Simulation summary

| crystal | symmetry | system | theory | remark | result |
|---|---|---|---|---|---|
| Sr2CN2F2(11-20) surface | No. 164 | 6.0 Å film | DFT-HSE06 | - | calculated band gap E_g 3.48 eV |
| BaO2 | Cmce | neutral Ba vacancy (site 1 of 2), 24-atom cell | DFT-r2SCAN | - | average outward breathing displacement of the defect's nearest neighbours 0.168 Å; largest atomic shift in the host crystal 0.279 Å |
| K2Al2O3F2 | No. 12 | S_{O} defect (4-fold site), 1 in 12 | DFT-HSE06 | - | calculated largest energy gap near the Fermi level 5.189 eV; calculated energy gap between occupied and unoccupied states 5.189 eV |
| ScNi2Au | No. 123 | neutral Au_{Ni} defect, 32-atom cell, from the pure elements | DFT-HSE06 | doubtful: it includes the strain energy of another functional's geometry | formation energy 0.71 eV |